With r2SCAN+U, we obtain for a (21-34)-oriented rhombohedral TiNb3O6 surface (R-3) (top layer TiO2 (out of TiNb3O6), then NbO2 (out of TiNb3O6), TiNb2O4 (out of TiNb3O6), Nb3O4 (out of TiNb3O6) and TiNb3O6, from the bulk band edges) an ionization potential of 4.06 eV.
With r²SCAN, we obtain for a (101)-oriented orthorhombic Li2O surface (Pnma) (top layer Li2O, then Li, from the bulk band edges) (remark: The electron affinity lies outside the usual range, so it may be wrong) an ionization potential of 2.65 eV.
Calculations on a (010)-oriented monoclinic Ba3BiRuIrO9 surface (Cc) (top layer a half layer of Ba2Bi2O2, then 4 O, from the bulk band edges) with r²SCAN yield an ionization potential of 3.11 eV.
Calculations on a (101)-oriented tetragonal AgMg2InS4 surface (I-42m) (top layer a half layer of Ag, then S, from the bulk band edges) with HSE06 yield an ionization potential of 6.71 eV.